Computed values

compound & system & theory & remark & result \\
\hline
cyclo-C(CH$_{2}$CH$_{3}$)CH$_{2}$CH$_{2}$CH$_{2}$CH$_{2}$/CoAl(110) (Al/Co termination) & - & rev-vdW-DF2 & some starts fell apart, so it may be short-lived & net adsorbate charge (Bader partitioning of the electron density) -0.33 e; work function change upon adsorption at one adsorbate per 0.91 nm² -0.79 eV; highest harmonic wavenumber of the adsorbate 3009 cm^-1 \\
Ta(NH2)Br2 adsorbed on N-terminated ε-TaN(10-11) & - & rev-vdW-DF2 & - & longest N-H bond length in the adsorbate 1.03 angstrom \\
the reaction TiHI3* + H* → TiI3* + H2* on Al-terminated γ-TiAl(110) & - & r2SCAN+rVV10//rev-vdW-DF2 & the same calculation in rev-vdW-DF2 missed its lab check; the saddle is only one stage's, and another may be higher; a lower path, on which other bonds change too, may exist; DFT didn't follow the whole path; the slab's lower magnetic state isn't used & activation energy relative to the separately adsorbed reactants 1.45 eV \\
reaction Ti(N(CH3)2)* → Ti(CH3NCH2)* + H* on Si-terminated TiSi(210) (axes b < c < a) & - & r2SCAN+rVV10//rev-vdW-DF2 & the same calculation in rev-vdW-DF2 missed its lab check; the barrier may be too low, as DFT didn't follow the whole path & forward barrier E$_{a}$,fwd, referenced to the adsorbed reactant 0.87 eV \\
amorphous SiO2 & one NH3 molecule, at one cell's bottleneck, in a ring of 9 Si and 9 O atoms, centred 2.48 Å from the nearest atom of the undisturbed glass, closest contact H to O 2.27 Å, at the transition state & r2SCAN+rVV10 & a learned potential made the glass & guest harm. vib. freq. (highest, glass fixed) 3590 cm^-1; 2nd highest harmonic normal-mode frequency of the gas species with the glass network fixed 3570 cm^-1; 3rd highest guest harmonic frequency in the frozen-host approximation 3450 cm^-1; 4th highest harmonic frequency of the guest (host atoms fixed) 1650 cm^-1; 5th highest harmonic frequency of the guest (host atoms fixed) 1640 cm^-1; 6th highest harmonic frequency of the guest (host atoms fixed) 1080 cm^-1 \\
Ce-doped monoclinic (P21/c) HfO$_{2}$ with 6.25% of the cation sites substituted, the dopants filling adjacent cation planes in turn, normal to the polar phase's c axis & Hf$_{30}$Ce$_{2}$O$_{64}$ cell at its equilibrium lattice parameters & LDA & not checked against measurements & energy above the polar orthorhombic phase (Pca2_1) -31.4 meV per formula unit \\
amorphous phase of AlN & reaction Al-N + H2O → Al-OH + H-N of one molecule with one Al-N bond, average of 2 typical bonds & r2SCAN on r2SCAN+rVV10 geometries & the same calculation in r2SCAN+rVV10 missed its lab check on reaction energies; a learned potential made the glass; the search is unsure in glasses with a metal; many such bonds gave no path; at some sites the attacked bond doesn't fully break & product-state energy with the free molecule plus empty glass as the zero of energy (negative = more stable) 1.13 eV \\
atomic F adsorbed on Ir(111) precovered with 2.9 I per nm² & 1.03 nm² cell & RPBE//rev-vdW-DF2 & the same calculation in rev-vdW-DF2 missed its lab check on clean surfaces & binding energy to the surface (negative if bound) -3.33 eV; ΔΔE_ads vs. clean surface (positive = weaker binding) -0.15 eV \\